With DFT (PBEsol), we obtain for orthorhombic indium niobate (Cmmm) ((010) plane strained biaxially by +3.6%) an a of 7.006 Å, a b-axis length of 6.836 Å, a c lattice constant of 3.248 Å, a ρ of 5.801 g/cm^3, a mean NN distance of 2.040 Å and a distance from indium to the closest atom in its first coordination shell of 2.182 Å. With DFT (PBEsol), we obtain for rhombohedral La2AlRuO6 (R-3) a spin polarization P close to the Fermi level of -81.56 % and a largest atomic spin magnetic moment of 0.626 μB. With hybrid DFT (HSE06), we obtain for Sr2ZrTiO6 (Amm2) a calculated bandgap of 3.81 eV. With PBEsol+D3(BJ), we obtain for orthorhombic In2SeS (Pmn2_1) (remark: doubtful: it relaxed to a cell whose proportions differ from the given one's by over 8%) a calculated bandgap of 0.00 eV. Calculations on Sr2MnCoO6 (P4/mmm) with SevenNet-0 (machine-learned potential) yield a V/N of 11.7 Å^3/atom. With DFT (PBEsol), we obtain for Ga2AlN3 (Cmc21) (-2.4% biaxial strain in the (001) plane) a m_e* of 0.24 m0. Calculations on monoclinic GeSi2O6 (C2) ((001) plane strained biaxially by -0.75%) with DFT (PBE) yield a maximum first-shell Si–neighbour separation r_max of 1.637 Å and an ε_zz (z normal to the (001) plane) of 0.276 %. Calculations on monoclinic In2GaSe3 (C2/m) ((001) plane strained biaxially by -1.5%) with PBE+D3(BJ) yield a total energy per atom referenced to zero strain of 2.254 meV/atom and a half-trace of the in-plane stress tensor (compression negative) of -1.014 GPa. With GW (G₀W₀@PBE), we obtain for fluorite zirconia a calculated bandgap of 4.84 eV. Measurements on it find a band gap of 5.8 eV (cubic fluorite, indirect). Calculations on rhombohedral In2CTe (R3m) with DFT (PBE) (remark: without LO-TO splitting) yield a highest-frequency Γ mode without LO–TO splitting of 476 1/cm. Calculations on Nb2CS MAX phase with r2SCAN+rVV10 yield a mean density of states in a window of roughly ±0.2 eV centred on E_F of 0.392 states/eV per atom. With revPBE, we obtain for AgGaO2 (R3m) (remark: doubtful: it includes the strain energy of another functional's geometry) an E_f of -1.04 eV/atom. With SevenNet-0 (machine-learned potential), we obtain for monoclinic Li4Co3OF8 (Cm) ((100) plane strained biaxially by -1%) a V/N of 9.9 Å^3/atom. With DFT (r2SCAN), we obtain for orthorhombic Nb3Mo3PtAl (Pmm2) a mean density of states in a window of roughly ±0.2 eV centred on E_F of 1.052 states/eV per atom. With PET-OMat-S (machine-learned potential), we obtain for trigonal HgMg3S2Te2 (P3m1) a bulk modulus B of 40 GPa. Calculations on 2H-SiC (P63mc) (+1.5% biaxial strain in the (0001) plane, other dimensions held) with DFT (PBE) yield a m_e* of 0.37 m0. When unstrained SiC (alpha, wurtzite, P63mc) is measured, the electron mass is 0.6 m_e (300 K).